Calculated properties

* TaCl5(ads) on a-SiO2, Si-CH3 site density 4.1 /nm², adsorbed as the whole molecule, 0.69 per square nanometre: rev-vdW-DF2//r²SCAN+rVV10 (remark: not checked against measurements; one small patch, and a learned potential made the glass) ΔE_ads (negative means binding) -0.43 eV
* trimethyl(pyrrolidino)silane adsorbed on W(110), with half a layer of O in threefold hollows (2×1), coverage 0.88 per nm², intact: r²SCAN+rVV10 (remark: not checked against measurements) ΔE_ads (negative means binding) -1.05 eV
* EtSH adsorbed on fluorinated monoclinic ZrO2(-111), with 18.0 F per nm², coverage 0.75 per nm², intact: r²SCAN+rVV10 (remark: not checked against measurements; the surface is metastable, as it has a lower form; a bond of the surface opens) ΔE_ads (negative means binding) -0.93 eV
* GaEt3 adsorbed on β-Si3N4(0001) with 6.0 F and 6.0 NH per nm², adsorbed as the whole molecule, 0.67 per square nanometre: HSE06-D3//r²SCAN+rVV10 (remark: not checked against measurements) ΔE_ads (negative means binding) -0.78 eV
* ZrCl4 on bare beta-Ga2O3(010), adsorbed as the whole molecule, 0.73 per square nanometre: rev-vdW-DF2//r²SCAN+rVV10 (remark: not checked against measurements; the surface is metastable, as it has a lower form; at best metastable, as a reacted form is lower in r2SCAN+rVV10; a bond of the surface opens) ΔE_ads (negative means binding) -3.36 eV
* clean MgO(100) with adsorbed NH3, adsorbed as the whole molecule, 0.71 per square nanometre: HSE06-D3//r²SCAN+rVV10 ΔE_ads (negative means binding) -0.68 eV
* DMAC on H-capped Ge(110) (one H per top Ge), adsorbed as the whole molecule, 0.74 per square nanometre: RPBE-D3//r²SCAN+rVV10 (remark: not checked against measurements; counts from the monomer, though the vapour can be largely dimers) ΔE_ads (negative means binding) -0.53 eV
* SiF4/Si(100) adsorption system, bare p(2×2) substrate with buckled dimers, adsorbed as the whole molecule, 0.85 per square nanometre: HSE06-D3//r²SCAN+rVV10 (remark: the same calculation in r2SCAN+rVV10 missed its lab check; at best metastable, as a reacted form is lower in r2SCAN+rVV10) ΔE_ads (negative means binding) -0.38 eV
* CHF3 + clean bixbyite In2O3(111) system, adsorbed as the whole molecule, 0.56 per square nanometre: rev-vdW-DF2//r²SCAN+rVV10 (remark: not checked against measurements) ΔE_ads (negative means binding) -0.43 eV
* NH3/H-diamond(111) adsorption system (one H per top C atom), adsorbed as the whole molecule, 1.14 per square nanometre: ωB97M-V//r²SCAN+rVV10 (remark: not checked against measurements) ΔE_ads (negative means binding) -0.14 eV
* Br2 adsorbed on a free monolayer of MoS2, coverage 0.72 per nm², intact: RPBE-D3//r²SCAN+rVV10 (remark: not checked against measurements) ΔE_ads (negative means binding) -0.36 eV
* atomic H adsorbed on bare monoclinic HfO2(001), coverage 0.95 per nm²: RPBE-D3//r²SCAN+rVV10 (remark: not checked against measurements; the surface is metastable, as it has a lower form) ΔE_ads (negative means binding) -1.42 eV, adsorption energy per half H2 molecule consumed, free H2 as reference 0.87 eV
* Si-terminated IrSi(011) slab (axes b < a < c) carrying adsorbed SiH3CH2CHCH2: rev-vdW-DF2 (remark: this method missed its lab check; a pose with a barely broken bond is lower; some starts fell apart, so it may be short-lived) binding energy to the surface (negative if bound) -1.22 eV, formation energy taking CH4(g), SiH4(g) and H2(g) as reference states 1.82 eV
* InMe3 adsorbed on a free monolayer of h-BN, adsorbed as the whole molecule, 0.74 per square nanometre: r²SCAN+rVV10 in VASP (remark: not checked against measurements) ΔE_ads (negative means binding) -0.61 eV
* SiH3OC(CH3)(CHC(CH3)(O)) adsorbed on Mo(111): rev-vdW-DF2 (remark: this method missed its lab check; a lower, chelated state may have been missed) binding energy to the surface (negative if bound) -3.71 eV, formation energy relative to CH4(g), H2O(g), SiH4(g) and H2(g) 1.44 eV
* C2H2/Rh(111), clean surface, adsorbed as the whole molecule, 1.01 per square nanometre: vdW-DF2 (remark: the same calculation in r2SCAN+rVV10 missed its lab check) ΔE_ads (negative means binding) -1.71 eV